DFT results

According to r2SCAN+rVV10, C9H14N2O7 (P21) has a conduction-band effective mass along a of 1.8 m_0 and an effective mass of electrons along the crystallographic b axis of 7.8 m_0.